Calculated properties

compound; symmetry; case; functional; result
LiCuBe6Al; I41md; spin-orbit: if heavy; phonons alone in r²SCAN, at 300 K; "electron-phonon resistivity ρ_e-ph at room temperature 13.32 uOhm cm; electron MFP at room temperature (r²SCAN, incl. SOC correction if any) 13.5 nm"
Hf4LaSr2TlO12; Pm, no. 6; temperature: 300, mass of: Tl, mass: 87.6; Boltzmann equation in PET-MAD, on a structure that the potential relaxed and DFT didn't, with Tl's mass set to 87.6; "direction-averaged lattice thermal conductivity κ_lat at room temperature from the phonon BTE with a machine learning potential and one element's atomic mass altered 2.59 W/m·K; largest principal value of the MLIP-BTE lattice thermal conductivity tensor at room temperature after mass substitution on one element 2.79 W/m·K; lattice thermal conductivity along the least conductive direction at room temperature (BTE, machine-learned potential, atomic mass of one element changed) 2.43 W/m·K; ratio of κ_ph along the most conductive direction to that along the least conductive at room temperature with one element assigned a different mass (Boltzmann transport, ML force field) 1.15; directionally averaged lattice thermal conductivity of the isotopically pure crystal at room temperature from the Boltzmann transport equation using a machine-learned interatomic potential, with a modified mass for one element 2.59 W/m·K; MLIP-BTE average phonon linewidth normalized by frequency at room temperature with mass substitution on one element 3.30 %"
RhAlMgO4; Imma, no. 74; -; r²SCAN; "shear modulus μ 96 GPa; E 249 GPa"
monoclinic NiP2; -; -; r²SCAN; "shear modulus μ 76 GPa; E 188 GPa"